- Zr2AuZn in I4/mmm, In substituting for Zn, 1 in 8: vdW-DF3-opt2 density of states within about 0.4 eV of the Fermi energy 0.963 states/eV per atom
- FePt5Zn4 (110) surface in P4/mmm, tetragonal, 4.0 Å thick: r2SCAN meta-GGA γ_surf 1.85 J/m²
- Cs2SnZn2Te4 in C2/m, monoclinic: r2SCAN+SOC (remark: doubtful: it includes the strain energy of another functional's geometry) E_f -0.77 eV/atom
- Pt2NiZn in I4/mmm, (100) surface, 3.9 Å film: DFT (PBEsol) density of states within about 0.2 eV of the Fermi energy 1.111 states/eV per atom, maximum site-projected spin moment 0.000 μB